DFT results

HSE06 hybrid DFT predicts that the (1 1 0) surface of YPtGa4 (Cmcm) (12.2 Å thin film) has a density of states within about 0.2 eV of the Fermi energy of 0.331 states/eV per atom.

r2SCAN+D3(BJ)-ATM gives the (0 1 0) surface of La6CO5 (C2/m) (16.4 Å thin film) a density of states within about 0.2 eV of the Fermi energy of 0.476 states/eV per atom.

MS0 predicts that the (11-20) surface of BaCaPt2Ga2 (P-3m1) (8.8 Å film) has a density of states within about 0.2 eV of the Fermi energy of 0.506 states/eV per atom.

DFT (PBEsol) gives Ba2Pt (R-3m) a density of states within about 0.2 eV of the Fermi energy of 0.496 states/eV per atom, an average band velocity magnitude at EF of 4.317 10⁵ m/s, a VRH shear modulus G of 7.08 GPa, an E_Hill of 18.35 GPa, an elastic constant C11 of 36.94 GPa and an elastic constant C12 of 13.74 GPa.